Calculated properties

Formula; Space group; System; Theory; Remark; Result
intermetallic CoAuIn2; Cmmm; -; WC; doubtful; largest local spin magnetic moment μ_spin 1.060 μ_B
HfZr3O8; Amm2; Ta substituting for Zr (site 1 of 2), 1 in 6; AM05; doubtful: it includes the strain energy of another functional's geometry; energy of substitution 3.5 eV
GeAsSe; -; two-dimensional (2D) nanosheet; DFT (PBE); -; conduction band minimum below the vacuum level 3.8 eV
(11-20)-oriented yttrium orthoaluminate surface; R-3c; 10.5 Å thick film; DFT (PBEsol); -; "average nearest-neighbor distance 1.934 angstrom; extent of the slab's atomic coordinates along the surface normal 9.774 angstrom; min. internuclear distance 1.820 angstrom"